Calculated properties

a free-standing (110) film of 8 cation layers cut from polar orthorhombic (Pca21) HfO2 (polar axis c, with 1 HF taken up on each face per 36 Å² cell) was studied in r²SCAN+rVV10 (remark: not checked against measurements), where its ⟨q_Bader⟩ of cations in cation layer 1 (surface layer = 1, average of both faces) equals 2.64 e, its ⟨q_Bader⟩ of cations in cation layer 2 (surface layer = 1, average of both faces) equals 2.66 e, its ⟨q_Bader⟩ of cations in cation layer 3 (surface layer = 1, average of both faces) equals 2.66 e and its ⟨q_Bader⟩ of cations in cation layer 4 (surface layer = 1, average of both faces) equals 2.66 e.
a free-standing (011) slab of polar orthorhombic (Pca21) ZrO₂ with 12 cation layers (polarization along c, 1 F⁻ adsorbed on the positive surface and 1 O replaced by F on the negative surface per 38 Å² cell) was studied in r²SCAN+rVV10 (remark: not checked against measurements), where its mean Bader charge of the cations in cation layer 1 from the face the polarization points toward equals 2.65 e, its mean Bader charge of the cations in cation layer 2 from the face the polarization points toward equals 2.66 e, its mean Bader charge of the cations in cation layer 3 from the face the polarization points toward equals 2.68 e, its mean Bader charge of the cations in cation layer 4 from the face the polarization points toward equals 2.67 e, its mean Bader charge of the cations in cation layer 5 from the face the polarization points toward equals 2.68 e and its mean Bader charge of the cations in cation layer 6 from the face the polarization points toward equals 2.68 e.
a free-standing (001) slab of polar orthorhombic (Pca21) Hf₀.₅Zr₀.₅O₂ with 6 cation layers (polar axis c, Hf and Zr in alternate planes, with 1 × (O²⁻ added on the positive face and O²⁻ taken off on the negative face) per 26 Å² cell, faces named by its polarization as cut) was studied in r²SCAN+rVV10 (remark: not checked against measurements; the film left that phase as it relaxed, and what it became depends on the search), where its mean Bader charge of the cations in cation layer 1 from the face the polarization points toward equals 2.60 e, its mean Bader charge of the cations in cation layer 2 from the face the polarization points toward equals 2.66 e, its mean Bader charge of the cations in cation layer 3 from the face the polarization points toward equals 2.66 e, its mean Bader charge of the cations in cation layer 4 from the face the polarization points toward equals 2.66 e, its mean Bader charge of the cations in cation layer 5 from the face the polarization points toward equals 2.66 e and its mean Bader charge of the cations in cation layer 6 from the face the polarization points toward equals 2.60 e.
a (112̄0) slab in vacuum with 5 cation layers cleaved from bulk wurtzite AlN (space group P6_3mc) (adsorbate-free) was studied in r²SCAN+rVV10 (remark: not checked against measurements), where its ⟨q_Bader⟩ of cations in cation layer 1 (surface layer = 1, average of both faces) equals 2.35 e, its ⟨q_Bader⟩ of cations in cation layer 2 (surface layer = 1, average of both faces) equals 2.42 e and its ⟨q_Bader⟩ of cations in cation layer 3 (surface layer = 1, average of both faces) equals 2.41 e.
I41/amd TiO₂ (anatase) as a freestanding (001) slab 6 cation layers thick (2×2 cell, with 1 × (O replaced by 2 F) on each face per 57 Å² cell) was studied in r²SCAN+rVV10 (remark: not checked against measurements), where its ⟨q_Bader⟩ of cations in cation layer 1 (surface layer = 1, average of both faces) equals 2.32 e, its ⟨q_Bader⟩ of cations in cation layer 2 (surface layer = 1, average of both faces) equals 2.36 e and its ⟨q_Bader⟩ of cations in cation layer 3 (surface layer = 1, average of both faces) equals 2.36 e.
a free-standing (001) film of 2 cation layers cut from θ (C2/m) Al2O3 (indexed on a 11.8 × 2.9 × 5.6 Å cell, bare) was studied in r²SCAN+rVV10 (remark: not checked against measurements; the film left that phase as it relaxed, and what it became depends on the search), where its ⟨q_Bader⟩ of cations in cation layer 1 (surface layer = 1, average of both faces) equals 2.49 e.